First-principles data

r2SCAN gives Cu2Pd2Pt5 in No. 12 a quadrupole coupling size (Cu) of 4.65 MHz and a highest NQR line (Cu) of 2.33 MHz.

r²SCAN+U gives O6Sr2TiV in No. 12 a quadrupole coupling size (Ti) of 7.03 MHz, a highest NQR line (Ti) of 1.50 MHz, a field gradient Vzz (V) of 9.00 ×10²¹ V/m², a field gradient's asymmetry (V) of 0.44, a quadrupole coupling size (V) of 11.3 MHz and a highest NQR line (V) of 2.38 MHz.

r²SCAN+rVV10 gives Ba3BiN in P63/mmc a quadrupole coupling size (Bi) of 83.9 MHz, a highest NQR line (Bi) of 14.0 MHz, a field gradient Vzz (N) of -0.75 ×10²¹ V/m², a field gradient's asymmetry (N) of 0.00, a quadrupole coupling size (N) of 0.370 MHz and a highest NQR line (N) of 0.278 MHz.

r2SCAN predicts that RbF·H2O in No. 62 has a quadrupole coupling size (O) of 7.43 MHz, a highest NQR line (O) of 2.00 MHz, a field gradient Vzz (H) of 3.05 ×10²¹ V/m², a field gradient's asymmetry (H) of 0.13, a quadrupole coupling size (H) of 0.211 MHz and a highest NQR line (H) of 0.165 MHz.

r2SCAN predicts that Li2Na3O6Tc in No. 12 has a quadrupole coupling size (Tc) of 6.50 MHz and a highest NQR line (Tc) of 1.04 MHz.

r2SCAN gives CoNiS4V in No. 74 a quadrupole coupling size (Co) of 23.0 MHz, a highest NQR line (Co) of 4.59 MHz, a field gradient Vzz (V) of 2.93 ×10²¹ V/m², a field gradient's asymmetry (V) of 0.50, a quadrupole coupling size (V) of 3.68 MHz and a highest NQR line (V) of 0.767 MHz.

r²SCAN+rVV10 predicts that SrCaHgAs2 in Cmc21 has a quadrupole coupling size (Ca) of 1.13 MHz and a highest NQR line (Ca) of 0.242 MHz.

r²SCAN+U predicts that MoO6PaPu in No. 163 has a quadrupole coupling size (O) of 2.22 MHz and a highest NQR line (O) of 0.623 MHz.

r2SCAN gives AlPd5Zn2 in No. 55 a quadrupole coupling size (Al) of 5.18 MHz and a highest NQR line (Al) of 1.45 MHz.

r2SCAN predicts that MoNiPt2 in No. 47 has a quadrupole coupling size (Ni) of 17.0 MHz and a highest NQR line (Ni) of 8.86 MHz.

r2SCAN predicts that Sc2Ni2Rh4P in I4/mmm has a quadrupole coupling size (Ni) of 9.50 MHz, a highest NQR line (Ni) of 4.75 MHz, a field gradient Vzz (Rh) of -2.69 ×10²¹ V/m², a field gradient's asymmetry (Rh) of 0.23, a field gradient Vzz (P) of 0.51 ×10²¹ V/m² and a field gradient's asymmetry (P) of 0.00.

r2SCAN gives BaO6PdPt in No. 149 a quadrupole coupling size (O) of 6.35 MHz and a highest NQR line (O) of 1.81 MHz.